Calculated properties

HSE06 gives Ba2V5O9 (P4/mmm) an electronic density of states near the Fermi level (within about 0.4 eV) of 0.143 states/eV per atom.

PBEsol gives AlAs<sub>2</sub>Zr<sub>6</sub> (P-62m, #189) an elastic stiffness c33 of 177.9 GPa, an elastic stiffness c44 of 78.14 GPa, a ν<sub>VRH</sub> of 0.276, a speed of sound (longitudinal, polycrystalline) of 5.652 km s⁻¹, a polycrystalline shear wave velocity of 3.144 km s⁻¹ and a Debye temperature derived from elastic moduli of 385.6 K.

HSE06 predicts that an Al dopant on a Mg site (Al<sub>Mg</sub>) (6-fold site) in Mg<sub>3</sub>Nb<sub>6</sub>O<sub>11</sub> (P-3m1, #164) (1 of 6 replaced) has a ΔE<sub>sub</sub> of 0.68 eV.

PBEsol predicts that the (11-20) face of Al<sub>5</sub>Co<sub>2</sub>NiRu<sub>2</sub> (R-3m, #166) (thickness t = 4.1 Å) has a mean nearest-neighbor separation of 2.461 Å, a slab thickness between the outermost nuclei of 2.751 Å and a minimum interatomic distance of 2.354 Å.

r²SCAN gives the (100) face of BPSe<sub>4</sub> (I-4, #82) (thickness t = 11.2 Å) an E<sub>vac</sub> − E<sub>VBM</sub> of 5.50 eV.

optB88-vdW gives a neutral Ir-site vacancy (V<sub>Ir</sub>) in IrPdPt<sub>6</sub> (P4/mmm, #123) (32-atom supercell, referenced to the pure elements) (remark: doubtful: it includes the strain energy of another functional's geometry) a formation energy of 0.24 eV.

HSE06 gives the (110) face of CoGe<sub>2</sub>Ir (Fm-3m, #225) (thickness t = 6.3 Å) an electronic density of states near the Fermi level (within about 0.2 eV) of 0.405 states/eV per atom, a spin polarisation in the vicinity of the Fermi level of -2.96 % and a largest single-site spin moment (m<sub>max</sub>) of 1.818 μB.

r²SCAN+D3(BJ)-ATM gives GePdZr (Pnma, #62) an E<sub>form</sub> of -0.98 eV per atom.

r²SCAN predicts that the (010) face of double perovskite Ca<sub>2</sub>FeO<sub>6</sub>Os (thickness t = 8.3 Å) (remark: doubtful: the run may have ended in a false, metastable or unconverged electronic or spin state) has an E<sub>vac</sub> − E<sub>VBM</sub> of 4.92 eV.

r²SCAN gives a neutral Te-site vacancy (V<sub>Te</sub>) (next to 2 Ti and 1 Zr) in a sheet of Te<sub>8</sub>Ti<sub>3</sub>Zr (36-atom host supercell) a vertical height h between the lowest and highest atoms of 3.673 Å, an avg. 1NN radial relaxation around the defect (+ outward, − inward) of 0.414 Å and a maximum atomic displacement in the host lattice of 0.434 Å.

BLYP gives an Au dopant on a Cu site (Au<sub>Cu</sub>) (4-fold site) in Cu<sub>3</sub>InO<sub>6</sub> (C2/m, #12) (1 of 9 replaced) (remark: doubtful: the run may have ended in a false, metastable or unconverged electronic or spin state) a M<sub>tot</sub> per cell of 0.027 μB and a largest single-site spin moment (m<sub>max</sub>) of 0.007 μB.

BEEF-vdW predicts that a Pb dopant on a Sn site (Pb<sub>Sn</sub>) in S<sub>2</sub>Se<sub>2</sub>SnW (P-6m2, #187) (1 of 4 replaced) has an electronic density of states near the Fermi level (within about 0.4 eV) of 0.362 states/eV per atom.

rVV10 gives Ru substituting for Rh (next to 6 Al and 3 U) in URhAl (P-62m) (16.7% Ru) an electronic density of states near the Fermi level (within about 0.4 eV) of 1.549 states/eV per atom, a spin polarisation in the vicinity of the Fermi level of 47.22 %, a M<sub>tot</sub> per cell of 11.26 μB and a largest single-site spin moment (m<sub>max</sub>) of 1.793 μB.

r²SCAN gives Ag2Te3 (Immm) an electronic density of states near the Fermi level (within about 0.2 eV) of 0.259 states/eV per atom.

SG4 predicts that a neutral native Pt interstitial (Pt<sub>i</sub>) in La<sub>3</sub>PtSi<sub>3</sub> (P-1, #2) (28-atom host supercell) has an electronic density of states near the Fermi level (within about 0.4 eV) of 0.679 states/eV per atom.

HSE06 predicts that F<sub>12</sub>Fe<sub>3</sub>MnSn<sub>2</sub> (C2, #5) has a largest single-site spin moment (m<sub>max</sub>) of 4.426 μB.